Calculated properties

Within r2SCAN, Mg5Ag5Ga2 in C2/m is found to have a C44 of 39.2 GPa, a C55 of 14.0 GPa, a C66 of 51.9 GPa, a C15 of 4.8 GPa, a C25 of -4.1 GPa and a C35 of 2.4 GPa.
Within r2SCAN, InAgY2 in Fm-3m is found to have a C11 of 101 GPa, a C12 of 51.7 GPa and a C44 of 40.2 GPa.
Cu2YCaGe2 in P-3m1 was studied in r2SCAN, where its C11 equals 162 GPa, its C12 equals 57.9 GPa, its C13 equals 56.2 GPa, its C33 equals 71.0 GPa, its C44 equals 45.8 GPa and its C14 equals -0.2 GPa.
SnGaIn6 in P-1 was studied in r2SCAN, where its C24 equals 0.3 GPa, its C25 equals -15.2 GPa, its C26 equals 0.2 GPa, its C34 equals -0.6 GPa, its C35 equals 9.0 GPa and its C36 equals 1.3 GPa.
Within r2SCAN, LaPtZn2 in Cmcm is found to have a C11 of 140 GPa, a C12 of 69.2 GPa, a C13 of 98.5 GPa, a C22 of 133 GPa, a C23 of 42.2 GPa and a C33 of 88.9 GPa.
Within r2SCAN, potassium yttrium tetrafluoride in P31 is found to have a C15 of 0.7 GPa.
diniobium pentoxide in P21/m was studied in r2SCAN+rVV10, where its C11 equals 200 GPa, its C12 equals 61.4 GPa, its C13 equals 15.9 GPa, its C22 equals 270 GPa, its C23 equals 11.7 GPa and its C33 equals 48.8 GPa.
Hg2OI in C2/c was studied in r2SCAN+rVV10, where its C11 equals 125 GPa, its C12 equals 57.9 GPa, its C13 equals 35.2 GPa, its C22 equals 68.8 GPa, its C23 equals 26.5 GPa and its C33 equals 36.6 GPa.
Ru4La3P4 in Immm was studied in r2SCAN, where its C11 equals 224 GPa, its C12 equals 101 GPa, its C13 equals 118 GPa, its C22 equals 215 GPa, its C23 equals 81.4 GPa and its C33 equals 209 GPa.
AlInTe3 in Cc was studied in r2SCAN+rVV10, where its C46 equals -6.1 GPa.
NbSeI in R3m was studied in r2SCAN+rVV10, where its C11 equals 85.1 GPa, its C12 equals 27.8 GPa, its C13 equals 23.7 GPa, its C33 equals 93.0 GPa, its C44 equals 25.9 GPa and its C14 equals 4.8 GPa.
Within r2SCAN, SrAg3Al2 in Cmcm is found to have a C44 of 40.1 GPa, a C55 of 25.5 GPa and a C66 of 17.0 GPa.